Simulation summary

Formula  Symmetry  Theory  Result
rhombohedral HgPb2Sn2Te5  R3m  PBEsol  density of states within about 0.2 eV of the Fermi level 0.262 states/eV per atom
tetragonal Be2CuAlTe4  I-42m  LDA  hole mass (harmonic mean over directions) 0.279 m_e